First-principles data

formula, symmetry, theory, result, lab value
Sb₃TeBr₇, "P3m1, #156", vdW-DF3-opt2, mass per unit volume 4.79 g/cc; energy relative to competing phases 15 meV per atom, -
YScIr2, Fm-3m, r2SCAN, mass per unit volume 11.77 g/cc; cohesive energy (E_coh) 6.53 eV atom⁻¹; N(E_F) 0.324 per eV per atom, -
Be4Sb2Te3, I41/amd, r²SCAN+rVV10, mass per unit volume 5.18 g/cc; energy relative to competing phases 25 meV per atom; cohesive energy (E_coh) 3.47 eV atom⁻¹, -
Sr₂PaN₃, "C2/m, #12", r2SCAN, mass per unit volume 7.15 g/cc; energy relative to competing phases -109 meV per atom; cohesive energy (E_coh) 5.55 eV atom⁻¹, -
V8C3O, P2, r2SCAN, mass per unit volume 5.97 g/cc; cohesive energy (E_coh) 6.05 eV atom⁻¹; N(E_F) 0.425 per eV per atom, -
Cs₄MgAl₆F₂₄, "R-3m, #166", r²SCAN+rVV10, mass per unit volume 3.89 g/cc; energy relative to competing phases 22 meV per atom; cohesive energy (E_coh) 5.14 eV atom⁻¹, -
Li₃CuO₃, "P4₂/mnm, #136", r²SCAN+rVV10, mass per unit volume 3.33 g/cc; energy relative to competing phases -33 meV per atom; cohesive energy (E_coh) 4.15 eV atom⁻¹, "density = 3.17 g/cm³ (Li3AuO3 type, powder)"
MnBe₂As₂, "P-3m1, #164", r2SCAN, mass per unit volume 4.74 g/cc; energy relative to competing phases 20 meV per atom; cohesive energy (E_coh) 3.57 eV atom⁻¹, -
Th2SiTe2, R-3m, HSE06+D3, mass per unit volume 7.72 g/cc; energy relative to competing phases 269 meV per atom, -
Ba₃Y₂H₁₂, "P4/mbm, #127", r2SCAN, mass per unit volume 3.83 g/cc; energy relative to competing phases 35 meV per atom; cohesive energy (E_coh) 3.13 eV atom⁻¹, -
BaV₄Sb₂O₁₆, "P-3, #147", r²SCAN+rVV10, mass per unit volume 4.17 g/cc; cohesive energy (E_coh) 5.50 eV atom⁻¹, -
Fe₁₁O₁₂, "P-1, #2", r²SCAN+U, mass per unit volume 5.63 g/cc; energy relative to competing phases 40 meV per atom, -
Li₃MgNbO₅, "P-1, #2", r2SCAN, mass per unit volume 3.92 g/cc; energy relative to competing phases 7 meV per atom; cohesive energy (E_coh) 5.40 eV atom⁻¹, -
CoGa₂Al₆, "P-62m, #189", r2SCAN, mass per unit volume 4.27 g/cc; energy relative to competing phases 55 meV per atom; cohesive energy (E_coh) 3.67 eV atom⁻¹; N(E_F) 0.26 per eV per atom, -
TaMo₅HTe₆I₂, "P3₁, #144", r2SCAN, mass per unit volume 7.21 g/cc; energy relative to competing phases 33 meV per atom; cohesive energy (E_coh) 3.97 eV atom⁻¹, -
Sc4Ta2C5, C2/m, r2SCAN, mass per unit volume 6.85 g/cc; energy relative to competing phases -25 meV per atom; cohesive energy (E_coh) 7.16 eV atom⁻¹; N(E_F) 0.30 per eV per atom, -